Ti6CoP2 (space group P-62m) by DFT-r2SCAN (remark: metallic, and in good metals electrons carry most of the heat) → bulk over shear modulus 1.68, longitudinal sound speed 7.40 km/s, transverse sound speed 4.27 km/s, mean sound speed 4.74 km/s, Debye temperature 576 K, minimum lattice thermal conductivity 1.5 W/(m K)